Simulation summary

- CaBi₂/SiGe(001) Schottky contact: r2SCAN interface energy E_int 0.21 J/m²
- interface of Al₀.₄₃₇₅Ga₀.₅₆₂₅Sb with Zn₀.₉₃₇₅Mg₀.₀₆₂₅S₀.₁₂₅Te₀.₈₇₅ grown on GaSb(110): HSE06 with spin–orbit coupling (remark: this method failed a lab check: barrier for electrons) barrier height for electrons going from Al₀.₄₃₇₅Ga₀.₅₆₂₅Sb to Zn₀.₉₃₇₅Mg₀.₀₆₂₅S₀.₁₂₅Te₀.₈₇₅ -0.062 eV
- columbite CaNb₂O₆(100) with an orthorhombic Cr₃C₂(001) overlayer: r2SCAN+rVV10 closest atomic contact across the interface 1.78 Å, potential step due to the interface dipole 4.46 eV
- ZrRh₃/Ge(001) Schottky contact: r2SCAN interface energy E_int 0.15 J/m²
- P4/nmm LaOF(001) on C2/c Ba2ZnO3(001): r2SCAN+rVV10 W_sep 1.16 J/m², closest atomic contact across the interface 2.58 Å, potential step due to the interface dipole 1.89 eV
- hexagonal Ru(10-10) with a hexagonal AlN(10-10) overlayer: r2SCAN+rVV10 (remark: this method missed its lab check) out-of-plane ε_∞ of the film 4.20
- cubic ZnGa₂O₄(100)/tetragonal BaHfN₂(001) heterointerface: r2SCAN+rVV10 with HSE06 band edges barrier height for holes going from ZnGa₂O₄ to BaHfN₂ -3.13 eV, barrier height for electrons going from BaHfN₂ to ZnGa₂O₄ -0.85 eV
- Zr₂Ag/AlN(10-10) Schottky contact: r2SCAN with HSE06 band edges (remark: this method failed its lab check) Schottky barrier Φ_n 2.30 eV, Schottky barrier Φ_p 3.31 eV
- Mo(111)–1L MoSSe (S side down) interface: r2SCAN+rVV10 with HSE06 band edges (remark: this method failed a lab check: a barrier's change between two contacts, against spectra) Schottky barrier Φ_n 0.679 eV, Schottky barrier Φ_p 1.268 eV
- tetragonal SnO₂(110)/hexagonal InGaO₃(10-12) heterointerface: r2SCAN+rVV10 with HSE06 band edges barrier height for holes going from SnO₂ to InGaO₃ -0.39 eV, barrier height for electrons going from InGaO₃ to SnO₂ -0.83 eV
- trigonal Ti₆O(10-11) deposited on SiC(110) (F-43m): r2SCAN+rVV10 with HSE06 band edges (remark: this method failed a lab check: a barrier's change between two metals on one substrate) Schottky barrier Φ_n 0.20 eV, Schottky barrier Φ_p 2.03 eV
- P63/mmc InGaO3(0001) on P-3m1 Ba5Ta4O15(0001): r2SCAN+rVV10 W_sep 0.50 J/m², closest atomic contact across the interface 1.97 Å, potential step due to the interface dipole 1.31 eV
- β-Al0.25In0.25Ga1.5O3/β-Al1.25Ga0.75O3 on β-Al0.25Ga1.75O3(001): a dielectric-dependent hybrid with spin–orbit coupling (remark: this method failed a lab check: barrier for holes) barrier height for holes going from β-Al₀.₂₅In₀.₂₅Ga₁.₅O₃ to β-Al₁.₂₅Ga₀.₇₅O₃ 0.234 eV
- VSb₂/ZnO(10-10) Schottky contact: r2SCAN with HSE06 band edges (remark: this method failed its lab check) Schottky barrier Φ_n -0.04 eV, Schottky barrier Φ_p 2.54 eV
- tetragonal Ga₂Te₅(100) with a fluorite-type PtIn₂(111) overlayer: r2SCAN+rVV10 (remark: this method failed a lab check: work of separation) W_sep 0.79 J/m²
- Pm-3n W(110) on I-42d AgAlTe2(110): r2SCAN+rVV10 closest atomic contact across the interface 2.60 Å, potential step due to the interface dipole 0.03 eV
- boron replacing germanium at the interface between NiGe(010) and Ge(001), 1.55×10¹⁴ per cm²: HSE06 (remark: an idealized interface; the same calculation in r2SCAN failed its lab check) segregation energy from bulk Ge -0.84 eV, bulk-to-interface segregation energy ΔE_seg (NiGe bulk reference) -0.95 eV, partition energy in NiGe relative to Ge 0.11 eV
- body-centered tetragonal In(110) deposited on trigonal La₂O₂Se(01-11): r2SCAN+rVV10 with HSE06 band edges (remark: this method failed a lab check: a barrier's change between two metals on one substrate) Schottky barrier Φ_n 1.40 eV, Schottky barrier Φ_p 1.86 eV
- monoclinic Ta₂O₅(100) with a B2 TbMg(111) overlayer: r2SCAN+rVV10 closest atomic contact across the interface 2.22 Å, potential step due to the interface dipole -1.64 eV
- crystalline ScTaN2 on amorphous Al2O3 with 7 O/nm² between them: r2SCAN (remark: a learned potential made the glass; this method failed its lab check) gate electrode EWF 5.144 eV
- InSi3 on amorphous Al2O3: r2SCAN (remark: a learned potential made the glass; this method failed a lab check: effective work function on HfO₂) gate electrode EWF 4.125 eV
- P2/c MgWO4(010) on F-43m InSb(110): r2SCAN+rVV10 with HSE06 band edges barrier height for holes going from MgWO₄ to InSb -3.14 eV, barrier height for electrons going from InSb to MgWO₄ 1.59 eV
- orthorhombic Sr₂Si(100) with a cubic Mg₂Ge(110) overlayer: r2SCAN+rVV10 W_sep 1.09 J/m², closest atomic contact across the interface 2.56 Å, potential step due to the interface dipole 1.60 eV
- crystalline Al3Re on amorphous HfO2 with 2 O/nm² between them: r2SCAN (remark: a learned potential made the glass; this method failed its lab check) gate electrode EWF 3.711 eV
- Hf/ZnTe(110) Schottky contact: r2SCAN with HSE06 band edges (remark: this method failed a lab check: a barrier's change between two contacts on one III–V crystal; this method failed a lab check: a barrier's change between two nitrides or other such compounds on Si or Ge) Schottky barrier Φ_n 0.72 eV, Schottky barrier Φ_p 1.24 eV
- orthorhombic Y₃TaO₇(110) with an ε-GaSe(0001) overlayer: r2SCAN+rVV10 W_sep 0.44 J/m², closest atomic contact across the interface 3.12 Å, potential step due to the interface dipole -0.20 eV
- boron substitutional impurity on the silicon site at the interface between Mo(110) and 4H-SiC(0001), 1.22×10¹⁴ per cm²: HSE06 (remark: a lone dopant may differ; an idealized interface; the same calculation in r2SCAN failed its lab check on Si and Ge) dopant-induced shift of the electron Schottky barrier -0.15 eV
- crystalline NbN gate electrode on HfO₂, with 7 interfacial O atoms per nm²: r2SCAN (remark: a learned potential made the glass) work function of the separated electrode 6.741 eV
- CoSi₂/BAs(110) Schottky contact: r2SCAN with HSE06 band edges (remark: this method failed a lab check: a barrier's change between two contacts on one III–V crystal; this method failed a lab check: a barrier's change between two nitrides or other such compounds on Si or Ge) Schottky barrier Φ_n 1.44 eV, Schottky barrier Φ_p 0.32 eV
- Pb(001) coating on HfGeO₄(112) (scheelite type): r2SCAN+rVV10 (remark: this method failed a lab check: a work of adhesion's change between two substrates) W_sep 0.96 J/m², W_ad (capped at 2γ_metal) 0.93 J/m², equilibrium wetting angle θ_eq 0 °
- cubic ZnAl₂O₄(110) with a tetragonal WSi₂(001) overlayer: r2SCAN+rVV10 closest atomic contact across the interface 1.66 Å, potential step due to the interface dipole 0.00 eV
- P-6m2 LiPd(10-10) on Pnma Ru2Si(001): r2SCAN+rVV10 W_sep 3.77 J/m², closest atomic contact across the interface 2.50 Å, work function difference (LiPd minus Ru₂Si) -0.05 eV